Simulation summary

the study of adsorption in the RPA (on RPBE's orbitals and structures) run on orthorhombic intermetallic Ag₆ZnSn (Pmm2), (010) face, sites: 2 finished: RPA site-preference energy of CO (top minus best other site) = -0.04 eV
the study of adsorption in the RPA (on RPBE's orbitals and structures) run on B19 MoIr (Pmma), (100) face finished: RPA site-preference energy of CO (top minus best other site) = -0.32 eV
the study of adsorption in the RPA (on RPBE's orbitals and structures) run on TcRu (P-6m2), (0001) surface finished: RPA site-preference energy of CO (top minus best other site) = -0.17 eV
the study of adsorption in the RPA (on RPBE's orbitals and structures) run on hexagonal V₂PtC (vanadium platinum carbide) (P6₃/mmc), (0001) face, sites: 2 finished: RPA site-preference energy of CO (top minus best other site) = 0.32 eV
the study of adsorption in the RPA (on RPBE's orbitals and structures) run on orthorhombic TiMoAs₂ (titanium molybdenum arsenide) (Pmc2₁), (110) face, sites: 2 finished: RPA site-preference energy of CO (top minus best other site) = -0.11 eV
the study of adsorption in the RPA (on RPBE's orbitals and structures) run on orthorhombic Rh₃Pb₂Sb (rhodium lead antimonide) (Cmcm), (100) face finished: RPA site-preference energy of CO (top minus best other site) = 0.07 eV
the study of adsorption in the RPA (on RPBE's orbitals and structures) run on hexagonal ErIr₃B₂ (erbium iridium boride) (P6/mmm), (11-21) face finished: RPA site-preference energy of CO (top minus best other site) = 0.17 eV
the study of adsorption in the RPA (on RPBE's orbitals and structures) run on rhombohedral TiV₂C₂ (titanium vanadium carbide) (R-3m), (0001) face, sites: 2 finished: RPA site-preference energy of CO (top minus best other site) = 0.49 eV
the study of adsorption in the RPA (on RPBE's orbitals and structures) run on Nb₄AlC₃ MAX phase, (0001) face finished: RPA site-preference energy of CO (top minus best other site) = 0.36 eV
the study of adsorption in the RPA (on RPBE's orbitals and structures) run on C49 TiSi2 (Cmcm), (131) surface, sites: 2 finished: RPA site-preference energy of CO (top minus best other site) = -0.41 eV
the study of adsorption in the RPA (on RPBE's orbitals and structures) run on hexagonal Hf₂TaB₆ (hafnium tantalum boride) (P6/mmm), (0001) face, sites: 2 finished: RPA site-preference energy of CO (top minus best other site) = 0.67 eV
the study of adsorption in the RPA (on RPBE's orbitals and structures) run on monoclinic Sc₅ZrN₆ (scandium zirconium nitride) (C2/m), (111) face finished: RPA site-preference energy of CO (top minus best other site) = 0.39 eV
the study of adsorption in the RPA (on RPBE's orbitals and structures) run on Ni3Ti-type HfPt₃, (0001) face finished: RPA site-preference energy of CO (top minus best other site) = -0.08 eV
the study of adsorption in the RPA (on RPBE's orbitals and structures) run on B19 MoRh, (100) face, sites: 2 finished: RPA site-preference energy of CO (top minus best other site) = 0.02 eV
the study of adsorption in the RPA (on RPBE's orbitals and structures) run on tetragonal intermetallic ZrGa (I4₁/amd), (001) face finished: RPA site-preference energy of CO (top minus best other site) = 0.61 eV
the study of adsorption in the RPA (on RPBE's orbitals and structures) run on orthorhombic intermetallic Ta₂NbRh₃ (Pmma), (100) face finished: RPA site-preference energy of CO (top minus best other site) = 0.69 eV
the study of adsorption in the RPA (on RPBE's orbitals and structures) run on monoclinic Hf₄CuSi₄ (hafnium copper silicide) (C2/m), (001) face finished: RPA site-preference energy of CO (top minus best other site) = 0.24 eV
the study of adsorption in the RPA (on RPBE's orbitals and structures) run on tetragonal ZrPd₅Si (zirconium palladium silicide) (P4/mmm), (001) face finished: RPA site-preference energy of CO (top minus best other site) = 0.22 eV, RPA site energy difference for adsorbed H (atop minus most favorable other site) = -0.17 eV
the study of adsorption in the RPA (on RPBE's orbitals and structures) run on orthorhombic intermetallic Tb₂Ir₂Cu (Immm), (112) face finished: RPA site-preference energy of CO (top minus best other site) = 0.18 eV
the study of adsorption in the RPA (on RPBE's orbitals and structures) run on trigonal intermetallic V₂Ru₃Be (P-3m1), (11-20) face, sites: 2 finished: RPA site-preference energy of CO (top minus best other site) = -0.22 eV
the study of adsorption in the RPA (on RPBE's orbitals and structures) run on hexagonal intermetallic Cu₃Ga (P6₃/mmc), (0001) face finished: RPA site-preference energy of CO (top minus best other site) = -0.06 eV
the study of adsorption in the RPA (on RPBE's orbitals and structures) run on monoclinic Mg₃Rh₄B₂ (magnesium rhodium boride) (P2/m), (100) face finished: RPA site-preference energy of CO (top minus best other site) = -0.30 eV
the study of adsorption in the RPA (on RPBE's orbitals and structures) run on cubic ZrRu₃B (zirconium ruthenium boride) (Pm-3m), (100) face finished: RPA site-preference energy of CO (top minus best other site) = 0.27 eV
the study of adsorption in the RPA (on RPBE's orbitals and structures) run on orthorhombic HfGaGe (hafnium gallium germanide) (Cmcm), (010) face finished: RPA site-preference energy of CO (top minus best other site) = -0.55 eV
the study of adsorption in the RPA (on RPBE's orbitals and structures) run on hexagonal intermetallic Tc₃Pd (P6₃/mmc), (0001) face finished: RPA site-preference energy of CO (top minus best other site) = 0.02 eV
the study of adsorption in the RPA (on RPBE's orbitals and structures) run on cubic intermetallic HfPd₃ (Pm-3m), (111) face, sites: 2 finished: RPA site-preference energy of CO (top minus best other site) = 0.14 eV
the study of adsorption in the RPA (on RPBE's orbitals and structures) run on tetragonal YTaGe (yttrium tantalum germanide) (P4/nmm), (001) face finished: RPA site-preference energy of CO (top minus best other site) = 0.51 eV
the study of adsorption in the RPA (on RPBE's orbitals and structures) run on monoclinic Tb₃Be₂Ge₄ (terbium beryllium germanide) (C2/m), (001) face, sites: 2 finished: RPA site-preference energy of CO (top minus best other site) = -0.10 eV
the study of adsorption in the RPA (on RPBE's orbitals and structures) run on tetragonal YZrSb (yttrium zirconium antimonide) (I4/mmm), (001) face finished: RPA site-preference energy of CO (top minus best other site) = 0.30 eV
the study of adsorption in the RPA (on RPBE's orbitals and structures) run on MgIrGa (I212121), (101) surface finished: RPA site-preference energy of CO (top minus best other site) = 0.38 eV
the study of adsorption in the RPA (on RPBE's orbitals and structures) run on monoclinic intermetallic Pr₂Pt₆Ga (C2/m), (001) face finished: RPA site-preference energy of CO (top minus best other site) = -0.21 eV
the study of adsorption in the RPA (on RPBE's orbitals and structures) run on hexagonal Ta₂CAs (P6₃/mmc), (0001) face finished: RPA site-preference energy of CO (top minus best other site) = 0.19 eV